DFT results

Crystal	Case	Method	Remark	C_Q (e²qQ/h) of ¹⁷O [MHz]
a-InGaZnO<sub>4</sub> cooled at a rate of 3 × 10¹² K/s	O atom (bonded to 1 In, 1 Ga and 2 Zn; to 1 In and 3 Zn without the defect; 2.73 Å from the defect) at interstitial H (charge -1; as H on metal; nearest metals Zn at 1.6 Å, Zn at 1.8 Å, Ga at 3.0 Å, Zn at 3.4 Å and Zn at 3.4 Å)	LAK on r2SCAN geometries	such values missed their lab check; a learned potential made the glass; usually not the lowest form at this charge; includes a lasting rearrangement of the glass; the sign means little, as η is near 1	-2.25